When MnB2 (P63/mmc) (on the lattice of WB2) is calculated with DFT-r2SCAN, the lowest optical phonon at the zone centre (negative if imaginary) is 103.3 cm⁻¹.

When Al3 As2 B2 P3 (R3m) is calculated with DFT-PBEsol, the transverse speed of sound in a polycrystal is 4.139 km/s and the elastic Debye temperature is 526.0 K.

We ran PET-OMAD-S (machine-learned potential) on Bi2 Si1 Zn1 (I-42d) and found that its volume is 30.1 Å³/atom.

We ran LAK on Mo3 Ta1 Ti1 (I4mm) and found that its energy of formation is -0.12 eV/atom.

We ran WC on Cl5 Rb2 Sc1 (P4/mmm) and found that its lowest optical phonon at the zone centre (negative if imaginary) is 32.80 cm⁻¹.

We ran DFT-PBEsol on Ag1 F2 Rb1 (R-3m) and found that its elastic constant C33 is 59.22 GPa, its elastic constant C44 is 2.20 GPa, its Poisson's ratio (Hill average) is 0.411, its longitudinal speed of sound in a polycrystal is 2.395 km/s, its transverse speed of sound in a polycrystal is 0.930 km/s and its elastic Debye temperature is 107.5 K.

We ran DFT-r2SCAN on Ba3 S1 Se3 Sr1 (Pmmm) and found that its energy of formation is -2.39 eV/atom.

We ran HSE12s on CaAl2B2O7 (R32) and found that its calculated smallest direct gap is 6.787 eV.

We ran DFT-HSE06 on CsKAuP (Ama2) and found that its calculated smallest direct gap is 1.688 eV and its hole mass (harmonic mean over directions) is 2.501 m_e.

We ran evGW@r2SCAN on F1 Li1 O4 S1 Zn1 (C2/c) and found that its calculated smallest direct gap is 8.981 eV.

We ran r2SCAN+rVV10 on Ga1 In1 O8 P2 (C2) and found that its volume is 13.7 Å³/atom.

When Ba1 Mg2 Sb2 (C2/c) is calculated with DFT-PBEsol, the calculated smallest direct gap is 1.165 eV.

When CaSn2Te3 (P-3m1) is calculated with TM, the calculated smallest direct gap is 0.582 eV.

We ran EAM (force field) on ordered W2.5Mo0.5Al (P-4m2) and found that its bulk modulus is 285 GPa.

We ran DFT-r2SCAN on MgMoCl6 (R-3) (remark: without LO-TO splitting) and found that its top optical phonon is 343 cm-1.

We ran PET-OMat-S (machine-learned potential) on Mg2 Se4 Si1 (I-42m) and found that its lowest optical phonon at the zone centre (negative if imaginary) is 54.81 cm⁻¹.